DFT results

Ca6Sn2NH [Fm-3m], temperature: 600, bands: hse06, carriers: holes, doping: 19 | AMSET without the carriers' screening of phonons (r²SCAN's bands fitted to HSE06's, with spin-orbit coupling) | S (AMSET, p = 10¹⁹ cm⁻³, T = 600 K): 417 μV K⁻¹ | AMSET power factor S²σ at optimal hole doping at 600 K: 25.5 μW/(cm K²) | maximum p-type power factor along the best axis at 600 K from AMSET: 25.5 μW/(cm K²) | thermoelectric power factor (PF) anisotropy ratio, best/worst axis, with hole doping optimized for the best axis (AMSET, T = 600 K): 1.0 | maximum p-type thermoelectric figure of merit at 600 K (assumed κ<sub>L</sub>): 0.89
ZnGaSbTe [R3m], wavelength: 248 | HSE06 with independent particles | absorption coefficient α at λ = 248 nm from the HSE06 band structure: 133.41 per μm | electronic contribution to the relative permittivity from HSE06 bands at the independent-particle level: 9.47
monoclinic RbBiSb [No. 12] | r²SCAN | elastic shear modulus: 7 GPa | Young's modulus: 18 GPa
trigonal InGeTaO<sub>6</sub> [No. 149] | r²SCAN | net spin moment: 0.00 μB per atom
(311) cubic WBe<sub>2</sub> surface [No. 227] | r²SCAN | workfunction: 4.51 eV
LaWB4 [Cmmm], (110) surface | r²SCAN | surface energy γ: 2.06 J/m²
tugarinovite (MoO<sub>2</sub>) | PBEsol | bulk elastic modulus: 280 GPa
(101) monoclinic LiMg<sub>2</sub>SbP surface [No. 4] | r²SCAN+rVV10 | valence band maximum below the vacuum level: 3.72 eV
AgCu8Be4AuSi4B2S20 [I-4] | HSE06 | theoretical energy gap: 2.96 eV
cubic AlTi<sub>7</sub>N<sub>8</sub> [No. 225] | r²SCAN, for the best-conducting or the mean polarisation | lowest plasmon resonance energy (max-conductivity or avg. polarization): 2.61 eV
trigonal MgAl<sub>2</sub>BiSbTe [No. 156], start: r²SCAN, carriers: holes | G₀W₀@r²SCAN, with spin-orbit coupling where it matters, averaged at 300 K, over all directions | G₀W₀ mean hole effective mass m<sub>h</sub>*: 0.16 m0
rhombohedral Ba<sub>2</sub>HgTaO<sub>6</sub> [No. 148] | r²SCAN+rVV10 | volume per atom: 14.8 A^3/atom
cubic PtIn [No. 221] | r²SCAN+rVV10 | theoretical energy gap: 0.00 eV
Ba3BO4F [I4/mcm], (111) surface | r²SCAN (remark: perhaps lowered by a distortion) | surface energy γ: 0.49 J/m²
Cu2HgSiSe2S2 [C2] | r²SCAN | theoretical energy gap: 0.44 eV
monoclinic BiNbO<sub>4</sub> [No. 15], gap: HSE06, wavelength: 450, thickness: 500 | an independent-particle absorption spectrum (r²SCAN, shifted to HSE06's gap) | theoretical offset of the absorption edge above E<sub>g</sub>: 0.10 eV | RI at 450 nm: 2.60 | birefringence Δn at 450 nm: 0.247
Sr7LaPt2 [C2/m], (11-1) surface | r²SCAN | workfunction: 2.51 eV
cubic ScMo<sub>3</sub>C<sub>3</sub> [No. 221] | r²SCAN | elastic shear modulus: 195 GPa | Young's modulus: 475 GPa
BeHg6 [R-3] | r²SCAN | elastic shear modulus: 5 GPa | Young's modulus: 16 GPa
triclinic Li<sub>2</sub>TiS<sub>3</sub> [No. 2] | r²SCAN (remark: without LO-TO splitting) | highest Γ-point phonon frequency: 390 cm-1
trigonal NaLi<sub>2</sub>Ca<sub>3</sub>Mg<sub>3</sub>SbAs<sub>2</sub>Te<sub>3</sub> [No. 157] | HSE06 with spin-orbit coupling | theoretical energy gap: 2.25 eV
GaAlSi2As2 [P3m1] | DD-r²SCANH with spin-orbit coupling | theoretical energy gap: 1.57 eV
ZnBe3Te4 [I212121] | r²SCAN | bulk elastic modulus: 57 GPa
tetragonal BaPtSi<sub>2</sub>P [No. 107] | PBEsol | formation energy per atom: -0.77 eV/atom
triclinic SiTe<sub>2</sub>O<sub>8</sub> [No. 2] | HSE06 | theoretical energy gap: 3.63 eV
cubic Ni(NO<sub>3</sub>)<sub>2</sub> [No. 205], temperature: 300 | Boltzmann equation in r²SCAN+U | average phonon linewidth-to-frequency ratio at 300 K from the Boltzmann transport equation with r2SCAN+U: 3.80 % | relative contribution of phonon coherences to the lattice thermal conductivity at 300 K (BTE, r2SCAN+U): 23.00 %
NbSbO4 [C2/c] | r²SCAN | crystal density: 5.84 g/cc | E<sub>hull</sub> (compound itself excluded from the hull): 107 meV atom⁻¹ | cohesive energy per atom: 5.58 eV/atom [experiment: NbSbO4 (stibiocolumbite, Pna21): density 5.68 g/cm³]
Cs2Li2HfO4 [Cmce] | HSE06 | net spin moment: 0.00 μB per atom
hexagonal PtTi<sub>4</sub>N<sub>3</sub> [No. 194] | r²SCAN | net spin moment: 0.00 μB per atom
Cs2LiCu5Se6 [P-4m2] | r²SCAN, for the best-conducting or the mean polarisation | lowest plasmon resonance energy (max-conductivity or avg. polarization): 1.66 eV
tetragonal GaSn<sub>9</sub> [No. 82] | r²SCAN | r2SCAN square-wire resistivity ρ (w = 8 nm, T = 300 K): 75.0 uOhm cm
trigonal CuPtTe<sub>2</sub> [No. 164] | r²SCAN | volume per atom: 21.2 A^3/atom